Simulation summary

Compound & Symmetry & Case & Theory & Remark & Result \\
\hline
zinc-blende AlAs & No. 216 & $\mathrm{H_{i}}$ defect, M$_{tot}$ = 1 μ_B at q = 0, M$_{tot}$ = 0 μ_B at q = -1 & DFT-r2SCAN & one charge is never the lowest (negative U) & configuration coordinate displacement ΔQ for the 0/-1 transition 3.68 amu^½ Å; peak atomic displacement for the 0/-1 charge-state pair 0.43 Å \\
a-HfO$_{2}$ (6.7 F/nm²) & - & surface Hf atom (bonded to 2 O and 5 F; 1.9 Å below the adsorbate-free surface's top heavy atom) beside intact adsorbed HfCl4, θ = 0.84 nm⁻² & r²SCAN ΔSCF on r²SCAN+rVV10 geometries & its lab check passed, but had no case like this; one small patch, and a learned potential made the glass; the surface is metastable, as it has a lower form; its calibration, in a metal, may not carry over; a bond of the surface opens; less sure for a transition metal in a compound & Hf 4f7/2 binding energy (referenced to the vacuum level of the adsorbate-free surface, calibrated to one measured line) 23.51 eV \\
β-Si3N4 & P63/m & Ti on Si's site next to interstitial H, net spin 0 μB at charge +1 and 1 μB at charge 0, in a metastable form at charge 0 & HISS & this method missed its lab check & donor level (0/1+) above E$_{v}$ 2.90 eV; donor level (0/1+) below E$_{c}$ 3.72 eV \\
reaction Al(CH3CH(CH2)CH3)3* → Al(CH3CH(CH2)CH3)2* + CH3CH(CH2)CH3* on Al-terminated RuAl(100) precovered with 1.9 CH3CH(CH2)CH3 per nm² & - & A = 1.61 nm² & optB88-vdW//rev-vdW-DF2 & the same calculation in rev-vdW-DF2 missed its lab check on clean surfaces' barriers; any barrier to entering the layer is left out & apparent activation energy relative to the gas-phase reactant -1.20 eV \\
gas-phase oxidative addition Mo(CH2CHCH2)Cp(CO) + CH4 → MoH(CH2CHCH2)(CH3)Cp(CO) & - & - & transition-state theory with Eckart tunneling on PBE0-D3(BJ)//ωB97X-D3(BJ) & the same calculation in ωB97M-V missed its lab check on rates; may be far slower at low pressure & log10(k$_{∞}$/cm³ molecule⁻¹ s⁻¹) at 100 °C -17.8; log10(k$_{∞}$/cm³ molecule⁻¹ s⁻¹) at 200 °C -16.9; log10(k$_{∞}$/cm³ molecule⁻¹ s⁻¹) at 300 °C -16.2; log10(k$_{∞}$/cm³ molecule⁻¹ s⁻¹) at 400 °C -15.7 \\
amorphous oxide of Ga and Zn in the atomic ratio 2:1 & - & Ga atom (bonded to 4 O; to 5 O without the defect; 2.85 Å from the defect) at an O vacancy holding one H (charge -1; as H on metal; the missing O was bonded to 3 Ga; nearest metals Ga at 1.2 Å, Ga at 1.8 Å, Ga at 2.8 Å, Ga at 2.9 Å and Zn at 3.5 Å) & DFT-r2SCAN & such values missed their lab check; a learned potential made the glass; metals trap two of the electrons & NQCC C_Q for Ga-71 18.5 MHz; electric field gradient asymmetry parameter 0.64 \\
trigonal Pt$_{2}$Al$_{3}$ & No. 164 & ($\mathrm{O_{i}}$–$\mathrm{V_{Al}}$) defect complex, Al(1a) vacancy & LAK + defect scattering theory & not checked against measurements; only metastable, as the same atoms are lower as a pair & orientationally averaged specific residual resistivity (dilute limit) 40.4 μΩ cm per at.% \\
an O vacancy with 2 Y in place of 2 Hf beside it near the interface of monoclinic HfO2(001) on amorphous SiO2 & - & 0.2 Å into the monoclinic HfO2 from interface 1 & DFT-HSE06 & one site in one model; the defect moves or rebonds away from this site & net spin magnetic moment in charge state 0 0.00 μ_B \\
Si dangling bond with two Si and one O back bonds near the Si(001)/HfO$_{2}$ interface & - & 0.4 Å into the Si from interface 1, the upper (001) face of Si against HfO2, total charge 0, reaction: Si-H + NH3 → Si-NH2 + H2 & r²SCAN+rVV10 & one path at one site in one model; the products have a lower arrangement; not checked against measurements & reverse activation energy 1.54 eV; reaction energy ΔE$_{r}$ (E$_{FS}$ − E$_{IS}$) -0.07 eV \\
freestanding Hf$_{0.5}$Zr$_{0.5}$O$_{2}$ membrane with (011) faces and 8 cation layers, derived from the polar oIII polymorph (Pca2_1) & - & polar axis c, Hf and Zr in alternating planes, 1 O²⁻ added on the positive face and 1 O²⁻ removed from the negative face per 37 Å² cell & LDA on r²SCAN+rVV10 geometries & not checked against measurements; includes the effect of the field from its faces' net charge; the bare film is only metastable; it may have no barrier to the lower form; only metastable & energy change relative to the bare film per pair of surface charges added (negative = favorable) 0.197 eV \\
bare Al(111) & - & Co atom (in C6H5CoO; bonded to 6 C, and to 3 Al of the surface) of the adsorbed product of the step CoCp(CO)2 → Co(C5H5)(CO)* + CO*, coverage 0.91 per nm² & r²SCAN ΔSCF on r²SCAN+rVV10 geometries & not checked against measurements; the product may have lower forms; less sure for a transition metal in a compound & core-level Co 2p3/2 binding-energy shift (relative to Co bonded to 7 C in gaseous CoCp(CO)2, after adding the adsorbate-free surface's work function) -3.23 eV; initial-state part of the Co 2p3/2 shift (relative to Co bonded to 7 C in gaseous CoCp(CO)2, after adding the adsorbate-free surface's work function) 0.01 eV; final-state (screening) part of the Co 2p3/2 shift (relative to Co bonded to 7 C in gaseous CoCp(CO)2, after adding the adsorbate-free surface's work function) -3.24 eV \\
monoclinic ZrO$_{2}$ & - & ($\mathrm{Cl_{O}}$–$\mathrm{V_{O}}$) defect complex, charge 0, spin 1/2, on the O site with 3 Zr at a mean 2.09 Å and the O site with 3 Zr at a mean 2.09 Å, about C1 symmetry, nucleus: Zr with 6 O at 2.03 to 2.32 Å and 1 Cl at 2.47 Å, 4.59 Å from the atom with the most spin & DD-PBE0 on HSE06 geometries & hardly checked against measurements for such a metal; much of the isotropic part may be the PAW potential's error; the isotropic part is numerically unsure by about 3 MHz; the orbital term is left out, and may be large; the isotropic part lacks core polarization & isotropic hyperfine parameter a for zirconium-91 -5.49 MHz \\
H interstitial close to the Ge(001)/GeO$_{2}$ interface & - & 5.0 Å into the amorphous GeO2 from interface 1, bonded to 1 O at charge +1, bonded to 1 O at charge -1, Fermi level at the VBM of Ge, against H2 molecules & DFT-HSE06 & one site in one model; its depth differs with its charge; not checked against measurements & E^f (q = +1) -0.03 eV \\
adsorbate-free amorphous Al$_{2}$O$_{3}$ & - & one impact of a neutral 15 eV Ar atom, normal incidence, impact line 0.79 Å from an O atom 0.6 Å below the top and 0.88 Å from an Al atom 1.2 Å below the top, slab at 0 K & r²SCAN molecular dynamics & one trajectory, not a mean; a learned potential made the glass & maximum depth d$_{max}$ of Ar below the topmost host atom (negative above it) -0.20 Å; r$_{min}$(projectile–Al) over the trajectory 1.76 Å; r$_{min}$(projectile–O) over the trajectory 1.86 Å \\
clean Ru(0001) & - & band of the symmetric C-H stretch of CH3 bonded to O (one mode per cell) at the reacting site before the step OMe* → H2C=O* + H* (earlier: OMe is adsorbed alone), simulation cell of 1.0 nm² & rev-vdW-DF2 & not checked against measurements & absolute IR intensity A per cell (E-field perpendicular to the surface) 20 km/mol \\
diamond-cubic Ge & - & ($\mathrm{N_{Ge}}$–$\mathrm{Sn_{Ge}}$) defect complex, M$_{tot}$ = 0 μ_B at q = +1, M$_{tot}$ = 1 μ_B at q = 0 & r²SCAN + one-dimensional multiphonon theory with HSE06 coupling & depends on the cell's size; other routes probably dominate; such values missed their lab check badly, and real capture can be far faster & direct nonradiative multiphonon hole capture cross section at T = 300 K, initial charge state 0 1.2e-20 cm² \\
aqueous [Sb(O2)(OH)5]²⁻ & - & octahedral, singlet, ligand bound by 1 O; ligand, in any protonation state: peroxide & B3LYP-D4/C-PCM with 12 explicit outer waters & - & mean coordination bond length ⟨Sb–O_lig⟩ 2.047 Å; d$_{avg}$(Sb–OH) 2.024 Å; H-bond count with outer waters (solute as donor) 4; number of H-bonds accepted from outer-shell waters 10 \\
InGaZnO$_{4}$ (amorphous, low density, 5.53 g/cm³) & - & O atom (neighbours Ga at 1.86 Å (which has 4 O), Zn at 1.88 Å (4 O), Zn at 1.98 Å (4 O)), defect-free, melt-quenched sample 5, broadened by 1 eV, energy scale aligned to the experimental peak of ZnO & LAK with a full core hole on r²SCAN geometries & not checked against measurements; a learned potential made the glass & O K-edge absorption intensity at the top of peak 1 of 4 (as a cross section) 0.94 Mb; peak absorption cross section at the oxygen K edge (2nd peak out of 4) 0.96 Mb; σ$_{abs}$ at the 3rd of 4 O K-edge peaks 0.61 Mb; O K-edge XAS peak cross-section (peak 4 of 4) 0.46 Mb \\
rhombohedral BaTiO3 & R3m & vanadium (V, which isn't a vacancy) on Ti's site & r²SCAN with HSE06 band edges & this method missed its lab check & most positive stable charge state 1 e; minimum stable charge state -2 e \\
hydroxylated α-cristobalite SiO$_{2}$(101) (single silanols, 4.9 OH/nm²) & - & band of the symmetric N-C stretch of CH3 bonded to N (2 modes per cell) at the reacting site before the step O-Hf(C5H5)(NMe2)2* → O-HfH(C5H5)(NMe2)* + MeN=CH2 (earlier: HfCp(NMe2)3 binds at O-H and loses NMe2 as HNMe2), simulation cell of 1.6 nm² & rev-vdW-DF2 & - & mean bond distance of the stretching bonds 1.463 Å \\
H$_{2}$_ads → 2 H_ads on Ir(211) (preadsorbed Cp, 2.2 nm⁻²) & - & A = 1.82 nm² & optB88-vdW//rev-vdW-DF2 & the same calculation in rev-vdW-DF2 missed its lab check on clean surfaces' barriers; any barrier to entering the layer is left out; the saddle is mainly another motion than the bond's breaking & apparent activation energy relative to the gas-phase reactant -0.05 eV \\
the reaction Al(CH3CH(CH2)CH3)2(CH3)* → Al(CH3CH(CH2)CH3)2* + CH3* on Al-terminated D023-ZrAl3(110) & - & - & r²SCAN+rVV10//rev-vdW-DF2 & the same calculation in rev-vdW-DF2 missed its lab check & reaction barrier measured from the adsorbed reactant 0.06 eV; apparent activation energy relative to the gas-phase reactant -1.56 eV \\
rock-salt MgO with 2 Sc in place of Mg and 1 vacant Mg site in a 16 f.u. cell & - & lowest arrangement found, stress-free, space group Fmm2, pseudocubic axes a ≤ b ≤ c & DFT (LDA) & not checked against measurements & lattice parameter a 4.186 Å; b-axis lattice constant 4.186 Å; lattice parameter c 4.215 Å; volume per f.u. 18.47 Å3; largest departure of a unit-cell angle from 90° 0.1 deg \\
clean Rh(111) & - & ordered monolayer of the alkyne C20H38 (R-C≡CH → RCC* + ½ H2, R = octadecyl) & optB88-vdW on rev-vdW-DF2 geometries & this kind of calculation missed its lab check & surface coverage that minimizes the energy per molecule (out of 4.02, 4.6 and 5.36) 4.02 molecules/nm² \\